Computed values

Crystal & Symmetry & System & Theory & Result \\
\hline
Ca3SbBO3 & No. 194 & - & r2SCAN & formation energy from the elements -2.6 eV atom⁻¹ \\
ScHf4NbSi4 & No. 83 & (100) slab & r2SCAN & surface energy per unit area 1.9 J/m2 \\
FeCo5Ga6 & Immm & - & r2SCAN+DMFT at 600 K with a fixed double counting, paramagnetic & DMFT gap in the paramagnetic phase 0.0 eV; mass enhancement m*/m from DFT+DMFT 1.46; DMFT electronic specific heat coefficient per formula unit 15.3 mJ/(mol K²); DMFT instantaneous local magnetic moment 1.735 μB; DMFT persistent local moment 0.29 μB \\
AgSn2Te3 & No. 164 & (0001) slab & r2SCAN & surface energy per unit area 0.4 J/m2 \\
Mn3FeGe4 & No. 146 & - & r2SCAN & formation energy from the elements 0.0 eV atom⁻¹ \\
ScAs3Te6 & P21/m & - & r2SCAN+rVV10 & formation energy from the elements -0.3 eV atom⁻¹ \\
Ti4NbN4 & No. 87 & - & PBEsol+DMFT at 600 K & share of the density of states projected onto magnetic ions at the poorer gap edge in dynamical mean-field theory (0 if there is no gap or a wide band sets it) 0.00 % \\
ScPd2Si2 & No. 139 & (101) slab & r2SCAN & surface energy per unit area 1.6 J/m2 \\
LiZrVO4 & No. 74 & - & r2SCAN+U+rVV10 & formation energy from the elements -3.0 eV atom⁻¹ \\
Y2PtSi2 & No. 12 & - & r2SCAN & mean atomic volume 20 A^3/atom \\
ScPd5Al2 & No. 139 & - & r2SCAN & ρ 8.77 g/cm³; E_compound − E_competing phases -47 meV per atom; E_coh 4.91 eV atom⁻¹; density of states at the Fermi energy 0.23 per eV per atom \\
Ba3HfNb4O15 & No. 100 & - & r2SCAN+rVV10 & ρ 6.20 g/cm³; E_compound − E_competing phases 29 meV per atom; E_coh 6.89 eV atom⁻¹ \\
Sc4SnS2 & Cmcm & (130) surface & r2SCAN & surface energy per unit area 0.8 J/m2 \\
FeCo4Ga & C2/m & (310) surface & r2SCAN & electron work function 4.8 eV \\
MnOs & No. 187 & double counting: fixed, bands: r2scan, kelvin: 600 & r2SCAN+DMFT at 600 K with a fixed double counting & share of the density of states projected onto magnetic ions at the poorer gap edge in dynamical mean-field theory (0 if there is no gap or a wide band sets it) 0.00 % \\
MgZn2Te3 & No. 9 & - & derived from the RPA on the volume (on r2SCAN's orbitals) & ρ_RPA 4.94 g/cm³ \\